Calculated properties

Formula & Space group & Method & Result \\
\hline
Dy4MgAl3B16 (122) surface & Pmm2, No. 25 & r2SCAN meta-GGA & surface energy σ 2.0 J/m^2 \\
MgZr3CN3 & Pm-3m, No. 221 & r2SCAN meta-GGA & difference in %R between polarizations (λ = 633 nm) 0 points; average interband ε_2 from 800 to 2500 nm 5.4; mean absorption cross section per unit volume of a small sphere in water at wavelengths from 700 to 1350 nm 19.8 μm² per μm³; mean absorption cross section per unit volume of a small sphere in water at wavelengths from 400 to 700 nm 10.0 μm² per μm³ \\